Simulation summary

We ran r2SCAN+rVV10 on the band of the O-H stretch of OH bonded to Hf and Si (one mode per cell) at the reacting site after the step Hf-O-H* + Hf(NMe2)4 → Hf-O-Hf(NMe2)3* + HNMe2 (earlier: HfCl4 binds at O-H and loses Cl as HCl, then H2O replaces the grafted group's Cl with OH, releasing HCl (three times)) on (101) surface of α-cristobalite SiO2 with 4.9 Q³ silanols/nm² (in-plane cell area of 1.6 nm²) (remark: not checked against measurements; the product may have lower forms) and found that its I_IR per cell (E ⊥ surface) is 17 km/mol.
We ran rev-vdW-DF2 on the band of the skeletal bend at C bonded to O and W (mixed with the skeletal bend at W bonded to four C and four Ru; the lower in wavenumber of 2 such; 2 modes per cell) at the reacting site after the step W(CO)5* → W(CO)4* + CO* (earlier: W(CO)6 dissociates at its bond to CO) on bare Ru(0001) (1.0 nm² cell) (remark: not checked against measurements; the product may have lower forms) and found that its I_IR per cell (E ⊥ surface) is 0.0 km/mol.
When the band of the C-C stretch of CH3 bonded to C (the 3rd highest in wavenumber of 3 such; 2 modes per cell) at the reacting site after the step Si-H* + Mo(NtBu)2(NMe2)2 → Si-Mo(NtBu)2(NMe2)* + HNMe2 on Si(100)-(2×1), with one H on each dimer atom (1.2 nm² cell) is calculated with rev-vdW-DF2 (remark: not checked against measurements; the product may have lower forms), the I_IR per cell (E ⊥ surface) is 0.2 km/mol.